First-principles data

formula; system; method; remark; result
O interstitial at the CoSi2(001)/Si(001) interface with half an atomic plane of Co; 1.69×10¹⁴ atoms/cm²; r2SCAN meta-GGA; "an idealized interface; this method failed its lab check"; "Schottky barrier height for electrons, φBn 0.59 eV; hole barrier height 0.19 eV"
FeCo(110)/YSF(0001) interface; -; r2SCAN+rVV10 with HSE06 band edges; this method failed a lab check: a barrier's change between two metals on one substrate; "Schottky barrier to the conduction band 1.31 eV; Schottky barrier to the valence band 2.22 eV"